Simulation summary

We ran PBEsol on the point defect As_P (q = 0) in ordered NiP₀.₅As₀.₅ (space group C2/m, #12) (32-atom supercell, referenced to the pure elements) and found that its defect formation energy is 0.4 eV.
When the point defect v_Sb (q = 0) (site 3 of 3) in ordered AlAs₀.₅Sb₀.₅ (space group P1, #1) (24-atom supercell, referenced to the pure elements) is calculated with SCAN (remark: doubtful: it includes the strain energy of another functional's geometry), the defect formation energy is 3.6 eV.
We ran WC on the point defect v_N (q = 0) in In₃NPSb (space group P3m1, #156) (24-atom supercell, referenced to the pure elements) (remark: doubtful: it includes the strain energy of another functional's geometry) and found that its defect formation energy is -1.0 eV.
When the point defect v_Si (q = 0) (site 4 of 4) in MoSi₄C₅ (space group P3m1, #156) (40-atom supercell, referenced to the pure elements) is calculated with LDA (remark: doubtful: it includes the strain energy of another functional's geometry), the defect formation energy is 5.6 eV.
We ran r2SCAN on the point defect Ba_Sr (q = 0) (next to 4 Ba and 4 Sr) in ordered Ba₀.₂₅Sr₀.₇₅ (space group Fm3̄m, #225) (32-atom supercell, Ba-rich conditions) and found that its defect formation energy is 0.0 eV.
We ran PBEsol on the point defect Ga_Al (q = 0) (site 1 of 2) in ordered Al₀.₅Ga₀.₅N (space group P3m1, #156) (32-atom supercell, referenced to the pure elements) and found that its defect formation energy is 1.8 eV.
When the point defect v_Cd (q = 0) in CdZn₂O₃ (space group P6₃mc, #186) (36-atom supercell, referenced to the pure elements) is calculated with PBE+D3 (remark: doubtful: it includes the strain energy of another functional's geometry), the defect formation energy is 4.4 eV.
We ran PET-OMat-S (machine-learned potential) on the point defect v_Ti (q = 0) (site 2 of 2) in ordered TiSi₀.₅Ge₀.₅ (space group Pmmm, #47) ((100) biaxial strain ε = -1.2% (indexed on the ordered crystal's axes), 32 atoms per cell, elemental reference states) and found that its defect formation energy is 1.7 eV.
When a neutral Hg-on-Zn antisite in HgZn2Sn3P6 (space group P-4m2) (24-atom cell, from the pure elements) is calculated with PBEsol (remark: doubtful: it includes the strain energy of another functional's geometry), the defect formation energy is 0.8 eV.
When the point defect v_Y (q = 0) in C15 YIr₂ (space group Fd3̄m, #227) (24-atom supercell, Ir-rich conditions) is calculated with LDA (remark: doubtful: it includes the strain energy of another functional's geometry), the defect formation energy is 2.4 eV.
When a neutral F vacancy in rutile MgF2 (space group P42/mnm) (under -2.4% of biaxial strain in the (001) plane, 24-atom cell, Mg-rich) is calculated with PBEsol, the defect formation energy is 1.5 eV.
When a neutral Al vacancy in wurtzite AlN (space group P63mc) (48-atom cell, Al-rich) is calculated with MACE-MPA-0 (machine-learned potential), the defect formation energy is 7.9 eV.